Computed values

When an Al_Hg center (site 2 of 2) in Zn3HgSeTe3 (R3m, rhombohedral) (25% Al) is calculated with r²SCAN, the calculated HOMO-LUMO gap is 0.000 eV.